According to DFT-PBE, the (100) surface of LiSr2ReO6 in I4/m (11.0 Å film) has an ionisation energy of 5.34 eV. At the HSE06@PBE level, the (010) surface of Ga5AlAs6 in Cm (18.3 Å film) shows an ionisation energy of 5.32 eV. According to DFT-PBE, thortveitite-type indium pyrosilicate(110) (10.4 Å film) has an ionisation energy of 7.27 eV. At the DFT-r2SCAN level, the (11-20) surface of AlBAsSb in R3m (3.9 Å film) shows an ionisation energy of 5.42 eV.